Calculated properties

crystal & space group & method & hyperbolic window width [eV] & mean interband ε″ (800–2500 nm) \\
\hline
hexagonal Nb2Fe3Ru & P6_3/mmc & r²SCAN & 0.00 & 69 \\
tetragonal Ca2GaSn4 & I4/mmm & r²SCAN & 0.00 & 52 \\
orthorhombic MgPdAl3 & Pnma & r²SCAN & 0.00 & 60 \\
hexagonal Gd2In & P6_3/mmc & r²SCAN & 0.00 & 24 \\